{"compound": "Al-for-Pd substitution in amorphous Pd₈₀Si₂₀", "system": "arithmetic mean over sites", "method": "PBEsol on r2SCAN geometries", "remark": "not checked against measurements; a learned potential made the glass; some hops end in hardly any well; sites were chosen for an easy hop of the host's atom", "barrier to hop into a neighbouring Pd vacancy [eV]": 0.19}